H₂O* dissociation to OH* + H* on Si-terminated PtSi(011) (cell axes ordered b < a < c) by rev-vdW-DF2 => d(O–H) at the transition state for the bond being cleaved 1.25 Å, magnitude of the TS imaginary frequency with the slab atoms held fixed 1162 cm^-1, net Bader charge of the adsorbate at the transition state -0.29 e, ΔE_ZPE‡ for the forward reaction -0.14 eV
H₂O + Cl → HCl + OH reaction with all species adsorbed on Co/Si-terminated CoSi₂(110) by rev-vdW-DF2 => d(O–H) at the transition state for the bond being cleaved 1.88 Å, length of the forming H-Cl bond in the transition state 1.32 Å, magnitude of the TS imaginary frequency with the slab atoms held fixed 83 cm^-1, net Bader charge of the adsorbate at the transition state -0.77 e, ΔE_ZPE‡ for the forward reaction -0.09 eV
COH* → CO* + H* on the Si-terminated Mo₃Si(110) surface by rev-vdW-DF2 => d(O–H) at the transition state for the bond being cleaved 1.14 Å, magnitude of the TS imaginary frequency with the slab atoms held fixed 737 cm^-1, net Bader charge of the adsorbate at the transition state -0.39 e, ΔE_ZPE‡ for the forward reaction -0.15 eV
the reaction Hacac* → acac* + H* on Mo(321), Hacac: acetylacetone (enol), acac: acetylacetonate by rev-vdW-DF2 => d(O–H) at the transition state for the bond being cleaved 1.32 Å, magnitude of the TS imaginary frequency with the slab atoms held fixed 1391 cm^-1, net Bader charge of the adsorbate at the transition state -1.19 e, ΔE_ZPE‡ for the forward reaction -0.19 eV
the reaction CH3OH* + O* → CH3O* + OH* on Ru(0001) by rev-vdW-DF2 => d(O–H) at the transition state for the bond being cleaved 1.28 Å, length of the forming H-O bond in the transition state 1.17 Å, magnitude of the TS imaginary frequency with the slab atoms held fixed 762 cm^-1, net Bader charge of the adsorbate at the transition state -0.91 e, ΔE_ZPE‡ for the forward reaction -0.14 eV
CH₃C(CH)OH(ads) → CH₃C(CH)O(ads) + H(ads) on the Ir(111) surface by rev-vdW-DF2 => d(O–H) at the transition state for the bond being cleaved 1.42 Å, magnitude of the TS imaginary frequency with the slab atoms held fixed 625 cm^-1, net Bader charge of the adsorbate at the transition state -0.13 e, ΔE_ZPE‡ for the forward reaction -0.24 eV
H₂O₂(ads) → OOH(ads) + H(ads) on the Cu(111) surface by rev-vdW-DF2 (remark: a lower path, on which other bonds change too, may exist) => d(O–H) at the transition state for the bond being cleaved 1.53 Å, magnitude of the TS imaginary frequency with the slab atoms held fixed 820 cm^-1, net Bader charge of the adsorbate at the transition state -0.49 e, ΔE_ZPE‡ for the forward reaction -0.19 eV
the reaction OH* → H* + O* on Si-terminated C49-TiSi2(021) (axes a < c < b) by rev-vdW-DF2 => d(O–H) at the transition state for the bond being cleaved 1.27 Å, magnitude of the TS imaginary frequency with the slab atoms held fixed 1365 cm^-1, net Bader charge of the adsorbate at the transition state -1.15 e, ΔE_ZPE‡ for the forward reaction -0.17 eV
the reaction CH3OH* + F* → CH3O* + HF* on W(110) by rev-vdW-DF2 => d(O–H) at the transition state for the bond being cleaved 2.31 Å, length of the forming H-F bond in the transition state 0.95 Å, magnitude of the TS imaginary frequency with the slab atoms held fixed 352 cm^-1, net Bader charge of the adsorbate at the transition state -0.69 e, ΔE_ZPE‡ for the forward reaction -0.08 eV
reaction dmap* + CH3OH* → Hdmap* + CH3O* on Ni(111), Hdmap: 1-dimethylamino-2-propanol, dmap: 1-dimethylamino-2-propoxide by rev-vdW-DF2 => d(O–H) at the transition state for the bond being cleaved 1.42 Å, length of the forming O-H bond in the transition state 1.07 Å, magnitude of the TS imaginary frequency with the slab atoms held fixed 30 cm^-1, net Bader charge of the adsorbate at the transition state -0.53 e, ΔE_ZPE‡ for the forward reaction -0.08 eV
OH(ads) → H(ads) + O(ads) over Rh(111) at 6.0 nm⁻² CH₃C precoverage, in-plane cell area 1.01 nm² by rev-vdW-DF2 => d(O–H) at the transition state for the bond being cleaved 1.44 Å, magnitude of the TS imaginary frequency with the slab atoms held fixed 1131 cm^-1, net Bader charge of the adsorbate at the transition state -0.62 e, ΔE_ZPE‡ for the forward reaction -0.18 eV
H₂O* + Cl* → HCl* + OH* on Al-terminated θ-CuAl₂(001) by rev-vdW-DF2 => d(O–H) at the transition state for the bond being cleaved 1.31 Å, length of the forming H-Cl bond in the transition state 1.49 Å, magnitude of the TS imaginary frequency with the slab atoms held fixed 216 cm^-1, net Bader charge of the adsorbate at the transition state -1.03 e, ΔE_ZPE‡ for the forward reaction -0.12 eV